Computed values

Q: What does DFT (r2SCAN) give for monoclinic Rh4SiAs3 (space group Pm)?
A: The average atomic basin volume of rhodium from Bader analysis is 15.7 Å^3, the average atomic basin volume of silicon from Bader analysis is 11.8 Å^3 and the average atomic basin volume of arsenic from Bader analysis is 15.5 Å^3.